When CaV3O8 [P2_1/m] is calculated with r2SCAN+U, the calculated density is 3.53 g/cm3 and the formation energy with respect to competing phases is 21 meV/atom.